Compound; System; Theory; Remark; 7th highest harmonic frequency of the guest (host atoms fixed) [1/cm]; 8th highest harmonic frequency of the guest (host atoms fixed) [1/cm]; 9th highest harmonic frequency of the guest (host atoms fixed) [1/cm]; 10th highest harmonic frequency of the guest (host atoms fixed) [1/cm]; 11th highest harmonic frequency of the guest (host atoms fixed) [1/cm]; 12th highest harmonic frequency of the guest (host atoms fixed) [1/cm]
hydrogenated amorphous SiCN with 39 atomic percent hydrogen (simulated as Si36N22C28H54); one CH4 molecule, at one cell's lowest site, centred 2.81 Å from the nearest atom of the undisturbed glass, closest contact H to H 2.33 Å, at rest; r²SCAN+rVV10; the glass is a bond-switching model; 1310; 1310; 1300; 160; 130; 110